Computed values

EuK₃Sb₂O₆ in P-3m1 | DFT (r2SCAN) | formation energy: -2.0 eV per atom
intermetallic Ta₅CrRu₄ in P4/mmm | DFT (r2SCAN) | shear modulus G: 98.6 GPa | Young's modulus (Y): 262 GPa | Poisson's ratio: 0.33 | volumetric mass density: 14.5 g/cm^3 | bulk modulus −V(∂P/∂V): 257 GPa | universal elastic anisotropy (A_U): 0.28
Mg₄B₆O₁₃ in I-43m | DFT (r2SCAN) | m_e*: 0.63 m0
intermetallic Mg₄PdPt₃ in R-3m | DFT (r2SCAN) | energy width ΔE of the hyperbolic window: 0.00 eV | average interband dielectric loss factor ε″ over the 800–2500 nm band: 29